Calculated properties

CoAg4 in P-1
functional: DFT (PBE)
net spin moment: 0.00 μ_B/atom

CsCl-type CoSi in Pm-3m
functional: r2SCAN meta-GGA
net spin moment: 0.47 μ_B/atom

GeHf$_{2}$O$_{8}$Zr in No. 160
functional: r2SCAN meta-GGA
ΔE$_{f}$: -3.02 eV atom⁻¹

BiLi$_{2}$NbO$_{6}$ in No. 146
functional: GLLB-SC
conduction-band effective mass: 0.82 m_e

Ta3WC4 in C2/m, C2/m order with 46% unlike pairs
functional: MACE-MPA-0 (machine-learned potential)
volume per atom: 11.0 Å³/atom

SnSi4Ge5 in I-4m2
functional: GFN1-xTB (tight binding)
calculated smallest valence-to-conduction band gap at the same k-point: 0.265 eV

AuCu I, -1% equibiaxial strain in (001)
functional: EAM (force field)
remark: without LO-TO splitting
ω$_{max}$(Γ): 214 cm-1

NbP in I41md, at 4 GPa
functional: DFT (PBE)
volume per atom: 15.8 Å³/atom